DFT results

compound & space group & case & theory & volume [Å³ per atom] \\
\hline
TaNbCo3Ga & P-6m2, #187 & uniaxial strain ∥ [0001]: -0.8% & PBE & 13.3 \\